AuPt4 [I4/m, No. 87], (100) surface plane, 9.4 Å film / r2SCAN+SOC (remark: doubtful: it includes the strain energy of another functional's geometry) / specific surface energy: 1.88 J/m2
Ga3InSe3S, Zn_Ga (next to 1 In, 1 S and 2 Se) in a sheet, 1 in 12 / HSE06 / computed maximum bandgap in the neighbourhood of the Fermi energy: 1.343 eV / computed energy separation between the highest filled and lowest empty states: 0.888 eV / total spin magnetic moment of the cell: 1 Bohr magnetons / largest atomic spin magnetic moment: 0.153 Bohr magnetons